First-principles data

AlSi2C2N (P3m1, no. 156) | r2SCAN | E_f -0.70 eV per atom
AgBe2AlO4 (P-3m1, no. 164) | r2SCAN+rVV10 | volume 8.8 Å³ per atom
Ta55Sb8Se10 (C2) | r2SCAN | E_f -0.23 eV per atom
Ba2Y2(CN2)5 (C2/m, no. 12) | r2SCAN | density 3.71 g/cc | signed distance to the hull of all other phases (positive above) 33 meV atom⁻¹ | cohesive energy per atom 6.07 eV per atom
Hf2W3Al (P6_3/mmc, no. 194) | r2SCAN | shear modulus μ 75 GPa | Young's modulus (Y) 199 GPa
MgCuGaSn3As6 (P2_1, no. 4) | r2SCAN | net magnetic moment μ 0.00 μB per atom
Cu7Ge (0001) (P-6m2, no. 187) | the study of adsorption in HSE06+D4 (starting from r2SCAN's structures) | H adsorption energy (HSE06+D4) -0.38 eV | S adsorption energy (HSE06+D4) -1.36 eV | E_ads(H) − E_ads(S) (HSE06+D4) 0.98 eV
UCo2B2 (105) (I4/mmm, no. 139) | r2SCAN | vacuum work function 3.00 eV
Pt2Zn (P2/m, no. 10) | r2SCAN | E_f -0.42 eV per atom
KCoO2 (P6_3/mmc, no. 194) | r2SCAN+U | calculated band gap E_g 2.73 eV
La3GeC (001) (Pnma, no. 62) | r2SCAN | vacuum work function 2.26 eV
CaHgC4 (P6/mmm) | r2SCAN+rVV10 | E_f -0.19 eV per atom
GdAl23ZrSi5O48 (Pm), (20-1) surface | r2SCAN (remark: perhaps lowered by a distortion) | surface energy 1.24 J/m^2
MnFeSi2 (P2_1, no. 4) | r2SCAN | B_0 193 GPa
CoSbAs (P21/c), (100) surface | r2SCAN | r2SCAN E_ads(H2, molecular) -0.33 eV
Ce2MnN3 (Immm), (103) surface | PBEsol | surface energy 1.60 J/m^2
Al2MoO6 (P4_2/mnm, no. 136) | r2SCAN | volume 9.6 Å³ per atom
Ni34Zn12N11 (010) (Cmmm, no. 65), spin polarisation off | r2SCAN | surface energy 1.51 J/m^2
Hf6Sb2N (P2_12_12, no. 18) | r2SCAN | net magnetic moment μ 0.00 μB per atom
KBiO3 (Pnma, no. 62) | BEEF-vdW | net magnetic moment μ 0.00 μB per atom
YAg8Mn7F48 (P1, no. 1) | r2SCAN+U | density 4.47 g/cc | DOS at E_F 0.279 per eV per atom
Zr3Nb3CN5 (P4mm, no. 99) | r2SCAN | E_f -1.43 eV per atom
Cd6Zn(SH)S6Cl (Pmn2_1, no. 31) | DD-RSH-CAM with spin-orbit coupling | offset of the lowest direct gap above the band gap calculated with DD-RSH-CAM 0.00 eV
Nb3VO4 (Pm-3n, no. 223) | r2SCAN | shear modulus μ 141 GPa | Young's modulus (Y) 355 GPa
LaCoSi2 (Cmcm, no. 63) | r2SCAN | shear modulus μ 62 GPa | Young's modulus (Y) 156 GPa
Ba7BiCu4Ir4O24 (P1, no. 1) | r2SCAN+U | shear modulus μ 52 GPa | Young's modulus (Y) 136 GPa
MgB7 (Cmmm, no. 65) | r2SCAN+rVV10 | E_f 0.02 eV per atom
tetragonal CaTiO3 (100) (I4/mcm, no. 140) | r2SCAN | surface energy 1.16 J/m^2
La4Be61Si6 (P3, no. 143) | r2SCAN | volume 10.2 Å³ per atom
Rb2KHgInTeS3 (P2_1/c, no. 14) | r2SCAN | E_f -1.04 eV per atom
orthorhombic Sr2Ge (Pnma, no. 62) | r2SCAN | B_0 30 GPa
ordered Hf0.5Zr0.5C (100) (I4_1/amd, no. 141) | r2SCAN | vacuum work function 4.09 eV